Computed values

According to PET-OMat-S (machine-learned potential), Au4ZnGe (Fddd) (remark: doubtful: it relaxed to a cell whose proportions differ from the given one's by over 8%; without LO-TO splitting) has a top optical phonon of 201 cm⁻¹.